| Formula | System | Theory | Remark | Result |
|---|---|---|---|---|
| bulk BAs (F-43m) in which Te substitutes for 3.12% of the As (N_Te = 1.1×10²¹ cm⁻³) | periodic dopants in the neutral charge state, lattice vectors of the r2SCAN-relaxed undoped host, spin-orbit effects omitted | HSE06 on r2SCAN geometries | not checked against measurements | Fermi level position above the conduction band edge of the undoped host in the rigid-band approximation (RBA) at the same electron count 0.307 eV; DOS(E<sub>F</sub>) of the pristine host under equivalent rigid-band electron doping 6.7e+21 per eV per cm³ |
| heavily hafnium-doped ZnO (P63mc, 6.25% of the zinc replaced, 2.6×10²¹ dopant atoms/cm³) | non-SOC calculation, ordered array of charge-neutral dopants, undoped r2SCAN cell parameters, dopant point group 3m | HSE06 on r2SCAN geometries | not checked against measurements; another form is close in energy, and other methods may prefer it | ε<sub>F</sub> − ε<sub>c</sub> for the undoped host with a jellium background at matched electron concentration 2.627 eV |
| InGaZnO4 (R3m) with Lu on 11.1% of the Zn sites (1.4×10²¹ cm⁻³) | crystal with Ga and Zn in separate layers, periodic array of neutral dopants, at the undoped r2SCAN lattice, no spin-orbit coupling | LAK on r2SCAN geometries | not checked against measurements | ε<sub>F</sub> − ε<sub>c</sub> 1.290 eV |
| Te-substituted AlP (F-43m, 3.12% Te occupancy on the P site, 7.6×10²⁰ cm⁻³) | periodic dopants in the neutral charge state, lattice vectors of the r2SCAN-relaxed undoped host, spin-orbit effects omitted | HSE06 on r2SCAN geometries | not checked against measurements; the Fermi level is uncertain | ε<sub>F</sub> − ε<sub>c</sub> 0.331 eV |
| wurtzite CdS (P63mc) with I on 1.39% of the S sites (2.8×10²⁰ cm⁻³) | periodic array of neutral dopants, at the undoped r2SCAN+rVV10 lattice, no spin-orbit coupling | TASK on r2SCAN geometries | not checked against measurements | ε<sub>F</sub> − ε<sub>c</sub> 0.570 eV |
| α-Ga2O3 (R-3c) with Ta on 1.56% of the Ga sites (6.5×10²⁰ cm⁻³) | periodic array of neutral dopants, at the undoped r2SCAN lattice, site symmetry 1, no spin-orbit coupling | LAK on r2SCAN geometries | not checked against measurements; another form is close in energy, and other methods may prefer it | ε<sub>F</sub> − ε<sub>c</sub> for the undoped host with a jellium background at matched electron concentration 0.865 eV |
| GaAlAs2 (P-4m2) with S on 6.25% of the As sites (1.4×10²¹ cm⁻³) | ordered alloy, periodic array of neutral dopants, at the undoped r2SCAN lattice, no spin-orbit coupling | r2SCAN meta-GGA | not checked against measurements; the sampled k-points may miss some valleys | ε<sub>F</sub> − ε<sub>c</sub> for the undoped host with a jellium background at matched electron concentration 0.548 eV |
| Ge-substituted InSb (F-43m, 3.12% Ge occupancy on the In site, 4.5×10²⁰ cm⁻³) | ordered neutral dopants, r2SCAN+rVV10 lattice parameters of the pristine host, spin-orbit coupling neglected | LAK on r2SCAN geometries | not checked against measurements; the sampled k-points may miss some valleys | ε<sub>F</sub> − ε<sub>c</sub> for the undoped host with a jellium background at matched electron concentration 0.860 eV |